First-principles data

With r²SCAN, we obtain for a Zn atom (bonded to 4 O; 3.58 Å from the defect) at interstitial H (charge +1; as a hydroxyl; nearest metals Ga at 2.5 Å, Zn at 2.5 Å, Ga at 2.7 Å, Ga at 3.4 Å and In at 3.4 Å) in amorphous InGaZnO4 generated with a cooling rate of 270 K/ps (remark: such values missed their lab check; a learned potential made the glass) a quadrupole coupling C_Q of ⁶⁷Zn of 40.3 MHz and a field-gradient asymmetry η of 0.41.